NiBNP (P$\bar{6}$m2), using the FeBNP cell parameters / rev-vdW-DF2 / average nearest-neighbor distance ⟨d$_{NN}$⟩: 1.820 angstrom / average nearest-neighbor distance at the 3-coordinate Ni site: 1.820 angstrom
MnAl$_2$Te$_4$ (I$\bar{4}$2m), +1.8% shear, axes [001] and [100] / PBE / average nearest-neighbor distance ⟨d$_{NN}$⟩: 2.669 angstrom / shortest bond length from Mn to its first coordination sphere: 2.710 angstrom / maximum first-shell bond length around manganese: 2.718 angstrom